Computed values

Compound & Space group & System & Functional & Remark & Result \\
\hline
K$_{2}$TeBr$_{4}$I$_{2}$ & I4/m & - & r2SCAN & - & formation energy -1.19 eV per atom \\
SrLuAgS$_{3}$ & Cmcm & - & LDA & - & theoretical band gap 1.65 eV \\
Ag$_{3}$SbO$_{4}$ & P$\bar{4}$3n & ε_[110] = +2%, uniaxial & HSE06 & doubtful & theoretical smallest direct gap 0.849 eV \\
K2SrLa3Ca6 & I4mm & - & PBEsol & - & elastic constant C33 14.75 GPa; elastic constant C44 11.62 GPa; highest zone-centre vibration of the computed cell 164.2 cm⁻¹; Poisson's ratio (Hill average) 0.263; longitudinal speed of sound in a polycrystal 2.989 km/s; transverse speed of sound in a polycrystal 1.695 km/s \\
MgCdO$_{2}$ & R$\bar{3}$m & (0001)-plane biaxial strain: +0.8% & PBEsol+D3(BJ) & - & volume 11.0 Å³ per atom \\
TaTi3Si8 & C222 & - & SCAN+rVV10 & - & formation energy -0.52 eV per atom \\
MgPt$_{2}$In & P4/mmm & - & HSE06 & - & elastic constant C13 124.1 GPa; elastic constant C33 224.7 GPa; elastic constant C44 74.47 GPa; Poisson's ratio (Hill average) 0.312; longitudinal speed of sound in a polycrystal 4.240 km/s; transverse speed of sound in a polycrystal 2.214 km/s \\
molybdenum dinitride (MoN$_{2}$) & P$\bar{6}$m2 & under 4 GPa pressure & r2SCAN & - & volume 9.4 Å³ per atom \\
Li$_{2}$HfZn$_{2}$In & I4/mmm & - & r2SCAN & - & density of states within about 0.4 eV of the Fermi level 0.395 states/eV per atom; highest zone-centre vibration of the computed cell 415.1 cm⁻¹ \\
CuAgIn$_{4}$Sn$_{4}$ & Amm2 & - & HISS & - & volume 24.0 Å³ per atom \\
Cu3PO4 & P-3m1 & - & LDA & doubtful & hole mass (harmonic mean over directions) 2.363 m_e \\
Hf2SnS6 & P-3m1 & - & rVV10 & - & lowest optical phonon at the zone centre (negative if imaginary) 19.78 cm⁻¹ \\
CuAu-ordered AlGaN$_{2}$ & P$\bar{4}$m2 & - & PBEsol & - & density 4.744 g/cm³; mean distance to the nearest neighbour 1.908 Å; lattice constant a 3.142 Å; lattice constant c 4.423 Å; mean distance from the Ga site to its 4 nearest neighbours 1.948 Å \\
zirconium germanate (ZrGeO$_{4}$) & Cmmm & - & r2SCAN & - & mean electron effective mass 0.41 electron masses \\
Ta$_{4}$C$_{2}$SiGe & P$\bar{6}$m2 & - & PET-OMat-S (machine-learned potential) & - & formation energy -0.53 eV per atom \\
SnGe & P3m1 & (11$\bar{2}$0)-plane biaxial strain: -0.75% & HISS & - & volume 27.5 Å³ per atom \\
LaPd$_{2}$Al & R$\bar{3}$m & - & HSE12s & - & theoretical band gap 0.00 eV \\
YAu$_{2}$Si$_{2}$ & I4/mmm & - & LDA (VWN) & - & density of states within about 0.2 eV of the Fermi level 0.242 states/eV per atom \\
antiperovskite Mn$_{3}$PtN & Pm$\bar{3}$m & - & rVV10 & not the ground state & density of states within about 0.2 eV of the Fermi level 0.828 states/eV per atom; spin polarisation near the Fermi level 43.55 %; largest spin moment on one atom 3.049 μB \\
Ti$_{2}$Ru & P$\bar{3}$m1 & - & HSE06 & - & density of states within about 0.2 eV of the Fermi level 0.410 states/eV per atom; spin polarisation near the Fermi level 15.02 %; largest spin moment on one atom 1.447 μB \\
Ru3PtAl4 & Pmmm & - & N12 & - & volume 13.3 Å³ per atom \\
Mg$_{3}$Zr$_{2}$Ru & P4/mmm & - & PBEsol+DMFT & - & largest lasting moment of a d shell in the paramagnet 0.087 μB; largest instantaneous moment of a d shell 1.485 μB; mass enhancement of the quasiparticles 1.023 \\
InGa$_{2}$Al$_{2}$Sb$_{5}$ & I$\bar{4}$m2 & - & PBEsol & without LO-TO splitting & highest zone-center phonon frequency 326 cm⁻¹ \\
InGaSe2 & R3m & - & r2SCAN+D3(BJ) & - & formation energy -0.65 eV per atom \\